Y12Pd2Cd3 (I4/mmm); DFT-r2SCAN; formation energy -0.3 eV/atom
cubic double perovskite barium zinc tungstate; r2SCANh; computed min. direct gap 4.40 eV; computed band gap in the presence of spin-orbit coupling 4.23 eV; crystallographic density D$_{x}$ 7.72 g/cm^3; E$_{hull}$ (compound itself excluded from the hull) -18 meV per atom
CsSmTe$_{2}$ (R$\bar{3}$m); DFT-PBE; crystallographic density D$_{x}$ 5.39 g/cm^3; E$_{hull}$ (compound itself excluded from the hull) -61 meV per atom
VP2O7 (P21/m); DFT-PBE; formation energy -2.0 eV/atom
MoO$_{2}$(OH)$_{2}$ (Cmc2$_{1}$); r2SCAN+D4; magnetization M 0.0 μB per atom
Na$_{5}$NiS$_{4}$ (P2$_{1}$/m); DFT-r2SCAN; largest site-resolved magnetic moment 1.59 μ_B; magnetization 0.00 T; min(E$_{non}$-FM) − E$_{FM}$ -32 meV per magnetic atom
K$_{2}$HfS$_{3}$ (C2/m); DFT-r2SCAN; formation energy -1.7 eV/atom
Tl$_{2}$BaTe$_{2}$ (R$\bar{3}$m); r2SCAN+rVV10; crystallographic density D$_{x}$ 5.98 g/cm^3; cohesion energy 3.35 eV/atom